Computed values

1. hydroxylated α-cristobalite SiO2(101) (single silanols, 4.9 OH/nm²), band of the O-H stretch of hydrogen-bonded OH bonded to Hf and Si (one mode per cell) at the reacting site after the step O-HfI3* + H → O-HfI2* + HI (earlier: HfI4 binds at O-H and loses I as HI), 1.6 nm² supercell: rev-vdW-DF2 (remark: such values missed their lab check in r2SCAN+rVV10; the product may have lower forms) band position (harmonic approximation) 3379 1/cm
2. polar orthorhombic HfO2 (space group Pca2_1) with 3.12% of the cations replaced by Si and 3.12% by Ce, zero pressure, single Hf30SiCeO64 SQS realization, lowest switching path found with all atoms free to move independently, 32 f.u.: HSE06 on r2SCAN+rVV10 geometries (remark: not checked against measurements; the saddle is unconfirmed) ferroelectric switching barrier 19.8 meV per formula unit
3. tetragonal Ru2Al3 (I4/mmm), Os2Al3-type phase, stretched in the [110] direction under uniaxial stress conditions: DFT-r2SCAN (remark: past the first instability in r2SCAN) d(Ru–Al) of the most stretched bond at tensile strain ε = 10% 2.695 Å, d(Ru–Al) of the most stretched bond at tensile strain ε = 12.5% 2.745 Å, d(Ru–Al) of the most stretched bond at tensile strain ε = 15% 2.796 Å, d(Ru–Al) of the most stretched bond at tensile strain ε = 17.5% 2.846 Å, d(Ru–Al) of the most stretched bond at tensile strain ε = 20% 2.897 Å, d(Ru–Al) of the most stretched bond at tensile strain ε = 22.5% 2.947 Å
4. gaseous Co(MeCp)(chd), name: (1,3-cyclohexadiene)(methylcyclopentadienyl)cobalt: G0W0@ωB97X-D3(BJ)//ωB97X-D3(BJ) (remark: not checked against measurements) vertical ionization energy from occupied level 19 (counted from the HOMO, degenerate levels as one) 16.7 eV, vertical ionization energy from occupied level 20 (counted from the HOMO, degenerate levels as one) 17.6 eV, vertical ionization energy from occupied level 21 (counted from the HOMO, degenerate levels as one) 17.9 eV, vertical ionization energy from occupied level 22 (counted from the HOMO, degenerate levels as one) 19.2 eV, vertical ionization energy from occupied level 23 (counted from the HOMO, degenerate levels as one) 19.7 eV, vertical ionization energy from occupied level 24 (counted from the HOMO, degenerate levels as one) 21.3 eV
5. 6-cation-layer free-standing (100) slab of α-PbO2-structured GeO2 (Pbcn), 1 adsorbed H2O per face per 25 Å² surface unit cell, indices based on a 4.3 × 5.3 × 4.8 Å unit cell: PBEsol on r2SCAN+rVV10 geometries (remark: the same calculation in r2SCAN+rVV10 missed its lab check) γ_surf (mean of both faces, relative to the crystal and free H2O at 0 K) 0.4 J m-2, ΔE_ads per H2O vs. the bare slab (exothermic if negative) -1.977 eV
6. amorphous indium gallium zinc oxide with an atomic ratio of In:Ga:Zn = 1:3:2, O atom (bonded to 1 In, 2 Ga and 1 Zn; to 1 In, 1 Ga and 1 Zn without the defect; 3.24 Å from the defect) at interstitial H (charge -1; as a hydroxyl; nearest metals Ga at 2.5 Å, Zn at 2.5 Å, Zn at 2.6 Å, Ga at 2.7 Å and In at 2.9 Å): LAK on r2SCAN geometries (remark: such values missed their lab check; a learned potential made the glass; metals trap two of the electrons, and in HSE06 such forms are almost never as stable as charge +1; includes a lasting rearrangement of the glass; the sign means little, as η is near 1) ¹⁷O quadrupole coupling C_Q (eQV_zz/h) -1.62 MHz
7. clean Mo(110), Mo atom (bonded to 6 C, and to 4 Mo of the surface) of intact adsorbed Mo(C6H6)2, θ = 0.89 nm⁻²: RPBE ΔSCF on r2SCAN+rVV10 geometries (remark: not checked against measurements; partly dissociated, with a bond stretched by over 18%; less sure for a transition metal in a compound) Mo 3d5/2 BE shift from Mo with 12 bonded C neighbors in Mo(C6H6)2 vapor (WF of the adsorbate-free surface added) -0.48 eV
8. wurtzite Zn0.67Mg0.33O with Si on 2.08% of the cation sites and compensating vacancies on 2.08% of the cation sites, stress-free, one quasi-random Zn30Mg16SiO48 cell: r2SCAN+rVV10 mean atomic charge of Zn from Bader analysis 1.28 e, mean atomic charge of Mg from Bader analysis 1.74 e, mean atomic charge of Si from Bader analysis 3.30 e, mean atomic charge of O from Bader analysis -1.45 e